DFT results

With r2SCAN + one-dimensional multiphonon theory with HSE06 coupling, we obtain for B on Si's site next to a vacancy of C in 4H-SiC (P63mc) (on the hexagonal site of C and the quasi-cubic site of Si, net spin 1 μB at charge 0 and 0 μB at charge -1) (remark: such values missed their lab check badly, and real capture can be far faster) a direct multiphonon capture cross-section at 300 K (electron capture at charge 0) of 8e-14 cm².

With r2SCAN-D4//ωB97X-D3(BJ), we obtain for the gas-phase dissociative electron attachment e⁻ + SnMe3(OPh) → SnMe3 + OPh⁻ (remark: not checked against measurements) a thermochemical threshold energy at 0 K of 0.60 eV.

With ωB97M-V//r2SCAN+rVV10, we obtain for the reaction Hf(acnac)* + Hacnac(g) → Hf(acnac)2* + H* (on O) (acnac = 4-iminopent-2-en-2-olate) at a top Hf atom (originally bonded to 5 O) on bare amorphous HfO2 (1.19 nm² cell) (remark: not checked against measurements; a state may be metastable; one patch of a glass that a learned potential made) a reaction energy of the ligand's uptake of -1.11 eV.

With RPBE ΔSCF on r2SCAN+rVV10 geometries, we obtain for a surface Ru atom (bonded to 6 Al and 4 Ru, and to Cl of the adsorbate; level with the adsorbate-free surface's top heavy atom; one of 4 alike) beside reacted SiMeCl3 (split into CH3Si (on Al and Ru) and 3 × Cl (on Al and Ru)) on RuAl(110) (clean surface) (coverage 1.00 per nm²) (remark: its lab check passed, but had no case like this; its calibration, in a metal, may not carry over; other products may be lower) a core-level Ru 3d5/2 binding energy (from the Fermi level, calibrated to one measured line) of 278.62 eV.

Calculations on the elementary step SiF(CH3)2* + * → Si(CH3)2* + F* on W(110) with optB88-vdW//rev-vdW-DF2 (remark: not checked against measurements) yield a reaction energy (each species adsorbed separately) of 0.13 eV.

Calculations on the reaction InCl3(THF)* + 3 H* (on O) → In vacancy holding 3 H + InCl3(THF)(g) at a top In atom (originally bonded to 5 O) on clean bixbyite In2O3(111) (1.78 nm² cell) with ωB97M-V//r2SCAN+rVV10 (remark: not checked against measurements; a state may be metastable; the last uptake includes an O atom's return to its site) yield a desorption energy of the etch product of 2.91 eV.

With r2SCAN+rVV10, we obtain for the reaction N-H* + MoCl5 → N-MoCl4* + HCl at a full inhibitor layer of methanesulfonic acid (bound by MeSO3H + NH2* → CH3SO3* + NH3; 3.4 per nm²) on amorphous Si3N4 surface with 4.3 NH2 nm⁻² and 4.3 NH nm⁻² (1.16 nm² cell) (remark: not checked against measurements; its edge-sharing tetrahedra may be unusually reactive; one patch of a glass that a learned potential made; the slab has a lower form) a reaction energy (from the separated reactants to the adsorbed products) of -0.44 eV and a reaction energy (from the separated reactants to the separated products) of -0.08 eV.

Calculations on the reaction [CH3O3S]* + Hf(NMe2)4 → NMe2* + [CH3O3S]Hf(NMe2)3 (Hf(NMe2)4 = tetrakis(dimethylamido)hafnium) at a full inhibitor layer of methanesulfonic acid (bound by MeSO3H + OH* → CH3SO3* + H2O; 3.4 per nm²), less one molecule per cell, on amorphous SiO2 with 4.1 OH per nm² (1.45 nm² cell) with ωB97M-V//r2SCAN+rVV10 (remark: not checked against measurements; one patch of a glass that a learned potential made; the separated products may be too high; the slab has a lower form) yield a reaction energy (from the separated reactants to the separated products) of -0.73 eV.